| Crystal | Symmetry | Functional | Remark | Enthalpy of mixing ΔH$_{mix}$ from the F$\bar{4}$3m end members ZnO and ZnS [meV atom⁻¹] |
|---|---|---|---|---|
| Zn$_4$SO$_3$ | P$\bar{4}$3m | r2SCAN | doubtful: it includes the strain energy of another functional's geometry | 86.22 |